compound & case & method & average distance between the defect Be atom and 3 neighboring N atoms [Å] \\
\hline
aluminum nitride & complex of Be on the Al site and Zr on the Al site, charge state +1, C1 symmetry & RPBE at r2SCAN's lattice & 1.705 \\